Simulation summary

Q: What does DFT-PBEsol give for Hf2FePtSb2 [I-42d]?
A: The shear modulus (Hill average) is 74.03 GPa, the Young's modulus (Hill average) is 191.5 GPa, the elastic constant C11 is 252.3 GPa, the elastic constant C12 is 109.5 GPa, the elastic constant C13 is 101.4 GPa and the elastic constant C33 is 259.1 GPa.

Task: estimate the DFT-r2SCAN result for InCu3O2 [Cmce].
Answer: shear modulus (Hill average) 7.00 GPa, Young's modulus (Hill average) 20.20 GPa, Poisson's ratio (Hill average) 0.443, longitudinal speed of sound in a polycrystal 3.402 km/s, transverse speed of sound in a polycrystal 1.090 km/s and elastic Debye temperature 147.1 K